- NbTaSrLi2O7 (I4mm, #107), 1 + 1 superlattice: SevenNet-l3i5 (machine-learned potential) maximum phonon frequency at Γ (simulation cell) 767.2 cm⁻¹
- SnZrSrBaO6 (Pmmm, #47), 1 + 1 superlattice: MACE-MPA-0+D3(BJ) (machine-learned potential) maximum phonon frequency at Γ (simulation cell) 741.5 cm⁻¹
- rock-salt CsBr (Fm-3m): PBEsol maximum phonon frequency at Γ (simulation cell) 72.60 cm⁻¹
- HfWO4 (Cmmm, #65): PET-OMAD-S (machine-learned potential) maximum phonon frequency at Γ (simulation cell) 721.3 cm⁻¹
- ordered Mo0.5W0.5O3 (P4mm, #99), 1 + 1 superlattice: PET-OMAD-S (machine-learned potential) maximum phonon frequency at Γ (simulation cell) 994.8 cm⁻¹
- AlNaS2 (P3m1, #156): PBE maximum phonon frequency at Γ (simulation cell) 586.8 cm⁻¹
- AgNiMo2 (Pmm2, #25): MACE-MPA-0 (machine-learned potential) maximum phonon frequency at Γ (simulation cell) 209.6 cm⁻¹
- SrZnF4 (P4/mmm): PBEsol maximum phonon frequency at Γ (simulation cell) 420.1 cm⁻¹